Q: What does r2SCAN give for PrInO3 (P63cm)?
A: The cell volume per atom is 15.4 Å³ per atom.

Task: estimate the r2SCAN+rVV10 result for Br6Na3Sc (P-31c, no. 163).
Answer: mass per unit volume 3.40 g/cc, energy relative to competing phases 13 meV per atom and cohesive energy per atom 3.50 eV per atom

Task: estimate the the study of adsorption in HSE06+D4 (starting from r2SCAN's structures) result for the (110) facet of chalcopyrite cadmium tin phosphide (I-42d, no. 122) (slab: large).
Answer: CO adsorption energy (HSE06+D4) -0.76 eV

Q: What does r2SCAN give for C40 vanadium digermanide (P6_422, no. 181)?
A: The E_f is -0.13 eV per atom.

Q: What does r2SCAN give for the (010) facet of Mo5Nb5Si6 (Cm, no. 8)?
A: The work function φ is 3.89 eV.

Task: estimate the r2SCAN result for Lu2O4 (C2/m, no. 12).
Answer: depth of the hole polaron level 1.74 eV and self-trapping energy EST of a hole 0.62 eV

Task: estimate the a hydrogen-like model (on r2SCAN+rVV10's band mass) result for a Sc atom occupying a Cd lattice site (ScCd) in Cd4SSe2Te (I-42m, no. 121) (remark: a hydrogen-like estimate).
Answer: donor ionisation energy EC − ED calculated with HSE06 0.02 eV and HSE06-calculated depth ΔE of the deepest defect level from the closer of Ec and Ev 0.02 eV

Task: estimate the r2SCAN+rVV10 result for a neutral Cu vacancy in AgCuZnSnTe4 (I-4) (Cu-rich).
Answer: E_form 0.35 eV

Task: estimate the r2SCAN result for the (11-2) surface of Pd5Si2 (C2/c).
Answer: specific surface energy 1.40 J/m^2

Task: estimate the r2SCAN result for MnRh36Sn23 (R3, no. 146).
Answer: elastic shear modulus 49 GPa and Young's modulus E 134 GPa

Task: estimate the r2SCAN+rVV10 result for RbSe2Ti (C2/c, no. 15) (remark: the magnetic order is undecided).
Answer: net magnetic moment μ 0.00 μB/atom

Task: estimate the PBEsol result for the (131) surface of Ta3AlC (Cmcm).
Answer: specific surface energy 2.88 J/m^2

Task: estimate the r2SCAN result for As4CdMgSi2 (I-4, no. 82).
Answer: mass per unit volume 4.32 g/cc, energy relative to competing phases -2 meV per atom and cohesive energy per atom 3.26 eV per atom

Task: estimate the r2SCAN+rVV10 result for O2RbY (R-3m, no. 166).
Answer: elastic shear modulus 54 GPa and Young's modulus E 135 GPa

Task: estimate the r2SCAN result for Co3Mn5 (Cmmm, no. 65).
Answer: cell volume per atom 12.2 Å³ per atom

Q: What does r2SCAN give for Zr4MnCu (I422)?
A: The Wulff-shape surface energy Σγ_hkl A_hkl/ΣA_hkl is 1.69 J/m^2, the flatness of the Wulff polyhedron is 1, the degree of elongation of the equilibrium particle shape is 1.04, the Wulff crystal sphericity is 0.97 and the formation energy of a 5-nanometer particle is 0.204 eV per atom.

Q: What does PET-MAD, on structures that it relaxed and DFT didn't give for the (001) facet of N5ScZr4 (I4/m, no. 87) (remark: on (001), next to N and Zr)?
A: The MLIP activation barrier Ea for H2 dissociation from the gas phase at MLIP-optimized geometries is 0.71 eV, the transition-state energy ETS for dissociative adsorption of H2 (ML force field for both relaxation and energies) is 0.71 eV and the machine-learned force field (MLFF) energy of side-by-side H2 dissociation products at MLFF-optimized geometries is 0.58 eV.

Q: What does r2SCAN+rVV10 give for Cd3RuSb16Sn8Zn4 (I-4, no. 82)?
A: The net magnetic moment μ is 0.00 μB/atom.

Q: What does HSE06+D3 give for Al2InN3 (Cmc2_1, no. 36)?
A: The calculated Eg is 3.71 eV.

Task: estimate the r2SCAN result for AsHf3N (Cmcm, no. 63).
Answer: calculated Eg 0.00 eV

Task: estimate the r2SCAN result for TiV3 (Immm, no. 71) (NM calculation).
Answer: mass per unit volume 5.88 g/cc, cohesive energy per atom 4.61 eV per atom and density of states at the Fermi energy 1.617 per eV per atom

Task: estimate the HSE06 result for Ga11O15N (P1).
Answer: E_f -1.81 eV per atom

Q: What does r2SCAN+U give for BaMo6O10 (Pnma)?
A: The O vacancy formation energy E_vac at the surface is 3.67 eV.

Q: What does r2SCAN+rVV10 give for AsHf2Te2 (R-3m, no. 166)?
A: The mean linear thermal expansion coefficient at 300 K within the full quasi-harmonic approximation (r2SCAN) is 11.0 ×10⁻⁶ K⁻¹, the fraction of the positive contribution to thermal expansion canceled by modes with negative Grüneisen parameters at 300 K (r2SCAN) is 0.00 %, the min. directional CLTE (r2SCAN, 300 K) is 10.0 ×10⁻⁶ K⁻¹ and the maximum directional CTE α_max (r2SCAN, 300 K) is 10.2 ×10⁻⁶ K⁻¹.